First-principles data

Task: estimate the PET-OMat-S (machine-learned potential) result for Pb replacing Sn (next to 1 Ge and 3 Sn) in Sn$_{5}$Ge$_{2}$Si$_{5}$ in #6 (1 in 10).
Answer: energy of substitution 0.57 eV

Q: What does r2SCAN give for the (110) Ba$_{4}$CaAg surface in #123 (8.7 Å film)?
A: The E$_{vac}$ − E$_{F}$ is 2.29 eV.

Task: estimate the OFR2 result for HfNb2Ir9 in P-3m1.
Answer: formation energy from the elements -0.72 eV atom⁻¹

Q: What does optB88-vdW give for BaAgHgGa$_{3}$ in #194 (remark: doubtful: it includes the strain energy of another functional's geometry)?
A: The formation energy from the elements is -0.25 eV atom⁻¹.

Task: estimate the HISS result for HfZr$_{3}$Sb$_{2}$P$_{2}$ in #8.
Answer: electronic DOS in a window of about ±0.4 eV centered on the Fermi energy 0.229 states/eV per atom

Task: estimate the r2SCAN result for Y$_{4}$As$_{3}$Sb in #65.
Answer: cell length a 8.391 Å, cell length b 11.85 Å and lattice parameter c 4.178 Å

Task: estimate the LDA result for the (110) Sr$_{2}$Pd$_{2}$Zn$_{3}$ surface in #12 (11.4 Å film) (remark: doubtful: it includes the strain energy of another functional's geometry).
Answer: E$_{surf}$ 1.38 J/m²

Q: What does r2SCAN+D3(BJ)-ATM give for SrBi$_{2}$O$_{4}$ in #12?
A: The calculated largest energy gap near the Fermi level is 3.131 eV and the calculated ε(lowest unoccupied) − ε(highest occupied) is 3.131 eV.

Task: estimate the HSE06 result for the (11$\bar{2}$0) In$_{2}$PAs surface in #187 (3.9 Å film) (remark: doubtful).
Answer: electronic DOS in a window of about ±0.2 eV centered on the Fermi energy 0.383 states/eV per atom

Task: estimate the BEEF-vdW result for Mg$_{6}$Si$_{2}$N in #225.
Answer: minimum optical phonon frequency ω$_{min}$ at the Γ point (imaginary modes negative) 20.46 1/cm

Task: estimate the HSE12 result for the (110) CsBeCl$_{3}$ surface in #12 (20.9 Å film).
Answer: EA 0.77 eV

Task: estimate the r2SCAN result for a neutral Zr-on-Au antisite in Zr6AuGa in Pm-3 (32-atom cell).
Answer: mean outward relaxation of the nearest neighbours around the defect 0.024 Å and largest host-atom relaxation distance 0.056 Å